An O atom (bonded to 2 In and 2 Ga; to 1 In and 2 Ga without the defect; 3.42 Å from the defect) at an O vacancy (charge +2; the missing O was bonded to 1 In and 2 Ga; nearest metals Ga at 2.0 Å, In at 2.0 Å, Ga at 3.0 Å, Ga at 3.1 Å and Ga at 3.5 Å) in amorphous In-Ga-Zn-O (In:Ga:Zn = 2:3:1) was studied in DFT-r2SCAN (remark: such values missed their lab check; a learned potential made the glass), where its ¹⁷O QCC (C_Q) equals -1.82 MHz and its asymmetry parameter of the nuclear quadrupole interaction equals 0.83.

Within DFT-r2SCAN, an O atom (bonded to 2 In and 2 Zn; 2.61 Å from the defect) at an O vacancy (charge +2; the missing O was bonded to 2 In and 1 Zn; nearest metals Zn at 2.3 Å, In at 2.3 Å, In at 2.5 Å, Zn at 3.0 Å and Zn at 3.1 Å) in In-Zn-O in the amorphous phase (In:Zn at. ratio 5:1) (remark: such values missed their lab check; a learned potential made the glass) is found to have a ¹⁷O QCC (C_Q) of 1.45 MHz and an asymmetry parameter of the nuclear quadrupole interaction of 0.44.